Calculated properties

Compound & Space group & Method & Result \\
\hline
YAg$_{3}$Se$_{3}$ & R-3, #148 & r²SCAN & volume 23.8 Å³/atom \\
C$_{4}$H$_{9}$B$_{5}$La$_{2}$O$_{15}$ & Cc, #9 & r2SCAN+rVV10 & bulk modulus 51 GPa \\
KRaYB$_{6}$O$_{12}$ & R3, #146 & r2SCAN + SOC & valence spin splitting 28 meV; conduction spin splitting 1 meV; conduction spin splitting coefficient α 0.06 eV Å \\
Rb$_{2}$LiInF$_{6}$ & Fm-3m, #225 & r²SCAN & nearest neighbours (In–F) 2.09 Å; nearest neighbours (Li–F) 2.11 Å; nearest neighbours (Rb–F) 2.96 Å \\
La3Ru3Zn & P21/m & r²SCAN & mean Bader basin volume (La) 22.7 Å³; mean Bader basin volume (Ru) 23.7 Å³; mean Bader basin volume (Zn) 17.8 Å³ \\
MgGa$_{12}$Al$_{6}$ & R-3m, #166 & r²SCAN & formation energy 0.07 eV/atom \\
Cs$_{2}$LiAgF$_{6}$ & P-3m1, #164 & r²SCAN & other spins edge below the valence band top 0.89 eV; other spins edge above the conduction band bottom 4.93 eV \\
Na$_{3}$AcO$_{3}$ & Pm-3m, #221 & r2SCAN shifted to the HSE06 gap & refractive index at long wavelengths 1.79; electronic permittivity 3.19; refractive index at 589 nm 1.85; onset of direct absorption at 1 per μm 1.78 eV; computed onset above band gap 0.06 eV; onset of direct absorption at 10 per μm 3.72 eV \\
Ce$_{2}$InGe$_{2}$ & P4/mbm, #127 & r²SCAN & largest spin moment within a sphere 0.93 μB; best other order less best altermagnet -2.6 meV per magnetic atom \\
RbICl$_{6}$ & C2/c, #15 & r2SCAN+rVV10 & energy above hull 0.0 meV/atom; cohesive energy 2.13 eV/atom; density 3.13 g/cm³; formation energy with spin-orbit coupling -0.850 eV/atom \\
Sc$_{4}$AuZnC$_{2}$ & P-6m2, #187 & r²SCAN & mean Bader basin volume (Sc) 10.8 Å³; mean Bader basin volume (Au) 28.3 Å³; mean Bader basin volume (Zn) 28.3 Å³; mean Bader basin volume (C) 17.9 Å³ \\
Mg3Rh3Ga2B & P-62m & r²SCAN & mean interband ε2 from 800 to 2500 nm 43 \\